First-principles data

r2SCAN on HSE06 geometries gives Rh at an interstitial site (Rh_i) in monoclinic HfO2 (space group P2_1/c) (charge 0, spin 1/2, about C1 symmetry, nucleus: Hf with 7 O at 2.13 to 2.26 Å and 1 Rh at 2.46 Å, 2.46 Å from the atom with the most spin) (remark: this charge is never the stable one) a spin density integrated over the atom's Voronoi cell of -0.024 electrons.